When monoclinic Nb₂O₃Br₄ in C2, #5 is calculated with r2SCAN+rVV10, the net magnetic moment is 0.0 μB/atom.
We ran a learned potential, harmonic, on a structure that the potential relaxed and DFT didn't on CaBeAl2Si in I4mm and found that its lowest optical phonon at Γ (negative if imaginary) by a learned potential is 147 cm⁻¹, its highest phonon at Γ without the LO shift by a learned potential is 566 cm⁻¹, its lowest phonon among the waves that double the cell (negative if imaginary) by a learned potential is 119 cm⁻¹, its most imaginary phonon (negative, or 0 if there is none) by a learned potential is 0 cm⁻¹, its top of the phonon spectrum by a learned potential is 566 cm⁻¹ and its mean phonon frequency by a learned potential is 277 cm⁻¹.
We ran r2SCAN+rVV10 on tetragonal RaNaF₃ in P4/mbm, #127 and found that its density is 6.51 g/cm³, its energy above competing phases is 23 meV/atom and its cohesive energy is 4.73 eV/atom.
We ran r2SCAN meta-GGA on L11 AgPd in R-3m, #166 and found that its net magnetic moment is 0.0 μB/atom.